Ni at the Σ3(111)[1-10] coherent twin boundary in fcc Al, 1.21 solute atoms per nm² by RPBE (remark: the same calculation in r2SCAN missed its lab check; the solute's site lies off the boundary plane) -> lowest segregation energy E_seg,min with respect to the most stable solute site in bulk Al (negative if bound) 0.00 eV